At the RPBE ΔSCF on r²SCAN+rVV10 geometries level, a C atom (bonded to 2 F and C, and to Ir of the surface) of intact adsorbed hexafluorobutadiene on Ir(111) with one fcc-bound O atom per four top-layer Ir atoms (2×2 periodicity) (coverage 0.98 per nm²) (remark: not checked against measurements; at best metastable, as a reacted form is lower; a bond of the surface opens) shows a C 1s core-level shift relative to C bonded to 2 F and one C in gas-phase C4F6 after adding the work function of the adsorbate-free surface of -2.68 eV.
According to PBEsol ΔSCF on r²SCAN geometries, a defect pair of C on the O site and C on the O site (C(O)–C(O)) in m-HfO2 (charge +2, on the O site with 3 Hf at 2.04 to 2.14 Å, atom: C with 1 C at 1.25 Å and 3 Hf at 2.35 to 2.69 Å, part of the defect) (remark: such values missed their lab check) has a C 1s core-level binding energy shift relative to interstitial C in charge state +4 of -7.55 eV.
At the HSE06 ΔSCF on r²SCAN+rVV10 geometries level, a C atom (bonded to 3 H and Al; C-Al 1.94 Å) of intact adsorbed AlMe2Cl on α-cristobalite SiO2(101) with 4.9 single silanols per nm² (coverage 0.61 per nm²) (remark: not checked against measurements) shows a C 1s binding energy shift relative to C bonded to 3 H and Al in gas-phase AlMe2Cl of -1.14 eV.
According to RPBE ΔSCF on r²SCAN+rVV10 geometries, a C atom (in C8H10ORu; bonded to 2 H, C and Ru) of reacted RuCpEt(CO)2 (split into C8H10ORu (on Ru) and CO (on Ru)) on clean (0001) surface of ruthenium (coverage 0.99 per nm²) (remark: not checked against measurements; other products may be lower) has a core-level C 1s binding-energy shift (relative to C bonded to 2 H, C and Ru in gaseous RuCpEt(CO)2, after adding the adsorbate-free surface's work function) of -1.17 eV.
At the r²SCAN ΔSCF on r²SCAN+rVV10 geometries level, a C atom (bonded to 2 F and C, and to Al of the surface) of intact adsorbed hexafluorobutadiene on bare (0001) surface of α-Al2O3 (coverage 0.73 per nm²) (remark: not checked against measurements) shows a C 1s BE shift (reference: C attached to C and 2 F in C4F6 vapor) of -3.08 eV, an initial-state C 1s binding energy shift with respect to C bound to 2 F and another C in gaseous C4F6 of -2.31 eV and a C 1s BE shift due to final-state effects (ref. C bound to 2 F and C in C4F6 vapour) of -0.77 eV.
At the HSE06 ΔSCF on r²SCAN+rVV10 geometries level, a C atom (in C4H8O; bonded to H, O and C, and to Si of the surface) of reacted butanal (inserted into a surface Si-Si bond) on Si(100)-(2×1), with one OH and one H on each dimer, and every OH on the same side of the row (coverage 0.85 per nm²) (remark: not checked against measurements; other products may be lower) shows a core-level C 1s binding-energy shift (relative to C bonded to H, O and C in gaseous butanal) of -3.71 eV.
At the r²SCAN ΔSCF on r²SCAN+rVV10 geometries level, a C atom (in C5HF6O2; bonded to O and 2 C; one of 2 alike) of reacted hexafluoroacetylacetone (enol) (split into C5HF6O2 (on Mo) and H (on O)) on p(2×1)-O/Mo(110) (0.5 ML, threefold hollow) (coverage 0.89 per nm²) (remark: not checked against measurements; other products may be lower) shows a core-level C 1s binding-energy shift (relative to C bonded to O and 2 C in gaseous Hhfac, 1.31, 1.36 and 1.52 Å from its heavy neighbours, after adding the adsorbate-free surface's work function) of -4.51 eV, an initial-state part of the C 1s shift (relative to C bonded to O and 2 C in gaseous Hhfac, 1.31, 1.36 and 1.52 Å from its heavy neighbours, after adding the adsorbate-free surface's work function) of -0.84 eV and a final-state (screening) part of the C 1s shift (relative to C bonded to O and 2 C in gaseous Hhfac, 1.31, 1.36 and 1.52 Å from its heavy neighbours, after adding the adsorbate-free surface's work function) of -3.67 eV.
According to r²SCAN ΔSCF on r²SCAN+rVV10 geometries, a C atom (in C4H13AlN; bonded to 3 H and C) of reacted AlH3(NEtMe2) (split into C4H13AlN (on Cu) and H (on Cu)) on clean (111) surface of copper (coverage 1.14 per nm²) (remark: not checked against measurements; other products may be lower; the hole is probably overscreened in this small cell) has a core-level C 1s binding-energy shift (relative to C bonded to 3 H and C in gaseous AlH3(NEtMe2), after adding the adsorbate-free surface's work function) of -0.68 eV and a final-state (screening) part of the C 1s shift (relative to C bonded to 3 H and C in gaseous AlH3(NEtMe2), after adding the adsorbate-free surface's work function) of -1.81 eV.
According to r²SCAN ΔSCF on HSE06 geometries, a C atom (bonded to 4 Si at 1.87 to 1.93 Å; 1.9 Å from the defect's centre; 1.3 Å into the 4H-SiC from the interface at the Si face (0001) of 4H-SiC) at a Si dangling bond (backed by three C) (charge 0; spin moment 1 μB; 0.7 Å into the 4H-SiC from the interface at the Si face (0001) of 4H-SiC) in a stack of SiO2 (nitrided) on SiC (4H polytype, polar planes) (remark: atoms' shifts narrowly missed their lab check; one small model of the interface; the mean of any spin-split line) has a C 1s chemical shift relative to the same atom in the absence of the defect of 0.03 eV.
According to PBEsol ΔSCF on r²SCAN+rVV10 geometries, a C atom (bonded to O and 2 C, and to Ge of the surface) of intact adsorbed hexafluoroacetylacetone (enol) on bare Si0.5Ge0.5(100), with buckled dimers (p(2×2)) (coverage 0.82 per nm²) (remark: not checked against measurements; one random arrangement of the alloy) has a C 1s core-level shift (CLS) with respect to the C atom of the free Hhfac molecule that is bonded to O and 2 C and lies 1.31, 1.36 and 1.52 Å from its heavy neighbours of -3.02 eV.
According to PBEsol ΔSCF on r²SCAN+rVV10 geometries, a C atom (bonded to 2 C and N) of intact adsorbed aniline on amorphous InGaZnO4 with 6.9 OH per nm² (coverage 0.86 per nm²) (remark: not checked against measurements; one small patch, and a learned potential made the glass; the surface is metastable, as it has a lower form) has a binding-energy shift ΔE_b of the C 1s photoemission peak from that of C bound to N and 2 C in gaseous benzenamine of -0.38 eV.
At the RPBE ΔSCF on r²SCAN+rVV10 geometries level, a C atom (bonded to 3 H and C; one of 3 alike) of intact adsorbed GaEt3 on bare NiAl(110) (coverage 1.08 per nm²) (remark: not checked against measurements; at best metastable, as a reacted form is lower) shows a ΔE_B(C 1s) relative to C bonded to 3 H and C in GaEt3(g), after adding the adsorbate-free surface's work function Φ of -1.35 eV.
According to r²SCAN ΔSCF on r²SCAN+rVV10 geometries, a C atom (in C5H7O2; bonded to O and 2 C; one of 2 alike) of reacted acetylacetone (enol) (split into C5H7O2 (on Zr) and H (on O)) on clean monoclinic ZrO2(-111) slab (coverage 0.75 per nm²) (remark: not checked against measurements; other products may be lower) has a C 1s core-level shift relative to C bonded to O and 2 C in gas-phase Hacac (heavy-atom neighbors at 1.31, 1.38 and 1.49 Å) of -0.72 eV, an initial-state part of the C 1s shift (relative to C bonded to O and 2 C in gaseous Hacac, 1.31, 1.38 and 1.49 Å from its heavy neighbours) of 0.63 eV and a final-state (screening) part of the C 1s shift (relative to C bonded to O and 2 C in gaseous Hacac, 1.31, 1.38 and 1.49 Å from its heavy neighbours) of -1.35 eV.
According to r²SCAN ΔSCF on r²SCAN+rVV10 geometries, a C atom (bonded to O and Ru, and to Ti of the surface) of intact adsorbed tricarbonyl(1,3-cyclohexadiene)ruthenium on bare, unpassivated (100) TiN (coverage 0.86 per nm²) (remark: not checked against measurements) has a core-level C 1s binding-energy shift (relative to C bonded to O and Ru in gaseous Ru(chd)(CO)3, after adding the adsorbate-free surface's work function) of -5.46 eV, an initial-state part of the C 1s shift (relative to C bonded to O and Ru in gaseous Ru(chd)(CO)3, after adding the adsorbate-free surface's work function) of -1.76 eV and a final-state (screening) part of the C 1s shift (relative to C bonded to O and Ru in gaseous Ru(chd)(CO)3, after adding the adsorbate-free surface's work function) of -3.70 eV.
At the PBEsol ΔSCF on r²SCAN+rVV10 geometries level, a C atom (bonded to H and 2 C, and to Si and Co of the surface; one of 6 alike) of intact adsorbed benzene on adsorbate-free (111) surface of CoSi2 with Si/Co/Si as its top three atomic layers (coverage 0.91 per nm²) (remark: not checked against measurements) shows a core-level C 1s binding-energy shift (relative to C bonded to H and 2 C in gaseous C6H6, after adding the adsorbate-free surface's work function) of -0.26 eV.
At the PBEsol ΔSCF on r²SCAN+rVV10 geometries level, a C atom (bonded to 3 H and Al, and to Rh of the surface; one of 2 alike) of intact adsorbed AlHMe2 on bare Rh(111) (coverage 1.01 per nm²) (remark: not checked against measurements; at best metastable, as a reacted form is lower) shows a core-level C 1s binding-energy shift (relative to C bonded to 3 H and Al in gaseous AlHMe2, after adding the adsorbate-free surface's work function) of -0.77 eV.